First-principles data

hybrid DFT (HSE06) predicts that a GaIn4P4As(100) slab [I-4m2] (8.2 Å thin film) has a calculated energy gap of 1.75 eV.

hybrid DFT (HSE06) gives V3Lu2O8 [C2/m] a calculated energy gap of 1.66 eV.

DFT (r2SCAN) predicts that strontium carbonate [R32] has a calculated energy gap of 5.17 eV.

hybrid DFT (HSE06) predicts that Mn5FePt2Ni8 [P-1] has a calculated energy gap of 0.00 eV.

hybrid DFT (HSE06) gives an Au2CoLa5(010) slab [Pbam] (18.6 Å thin film) a calculated energy gap of 0.00 eV.

hybrid DFT (HSE06) gives the (001) surface of GdVO4 [I41/a] (11.3 Å film) a calculated energy gap of 4.32 eV.

hybrid DFT (HSE06) gives MnNb5 [P4/mmm] a calculated energy gap of 0.00 eV.

HSE06@PBE gives a hexagonal lanthanum oxysulphide(11-20) slab [P-3m1] (6.0 Å thin film) a calculated energy gap of 3.35 eV.

HSE12s gives a Pt6FeV2(10-10) slab [P-62m] (6.4 Å thin film) (remark: not the ground state) a calculated energy gap of 0.00 eV.

evGW0@PBEsol gives Cu2SiSSe2 [Cmc21] a calculated energy gap of 1.74 eV.

hybrid DFT (HSE06) gives the (11-20) surface of InBP2 [R3m] (7.3 Å film) a calculated energy gap of 1.46 eV.

hybrid DFT (HSE06) gives an In6Au12Pd(0001) slab [R-3] (8.0 Å thin film) a calculated energy gap of 0.00 eV.

hybrid DFT (HSE06) predicts that the (100) surface of SrPdIn4 [P21/m] (4.4 Å film) has a calculated energy gap of 0.00 eV.

hybrid DFT (HSE06) predicts that PdRhSc2 [Immm] has a calculated energy gap of 0.00 eV.

hybrid DFT (HSE06) gives the (010) surface of LaPTe [Pnma] (8.0 Å film) a calculated energy gap of 0.41 eV.

DFT (PBEsol) predicts that Si3Ge5O16 [P1] has a calculated energy gap of 3.80 eV.

hybrid DFT (HSE06) predicts that Ru4Co5 [I4/mmm] has a calculated energy gap of 0.00 eV.

hybrid DFT (HSE06) predicts that Hg2Zn4SSe5 [Cm] has a calculated energy gap of 1.38 eV.

HSE03 gives a CoSc(110) slab [Pm-3m] (13.0 Å thin film) a calculated energy gap of 0.00 eV. As measured, bulk CoSc (CsCl type, Pm-3m) has a band gap of 0 eV (a metal, no gap).

hybrid DFT (HSE06) predicts that an IrCaP(110) slab [I41md] (11.7 Å thin film) has a calculated energy gap of 0.00 eV.

hybrid DFT (HSE06) predicts that Y2Sc4As3Te3 [P-1] has a calculated energy gap of 0.00 eV.

PBEsol+DMFT gives a Ni4Ir(101) slab [I4/m] (9.0 Å thin film) a calculated energy gap of 0.00 eV.

HISS predicts that Ni6GaAl5 [Cmmm] has a calculated energy gap of 0.00 eV.

HISS gives PtNiNb4 [P4mm] a calculated energy gap of 0.00 eV.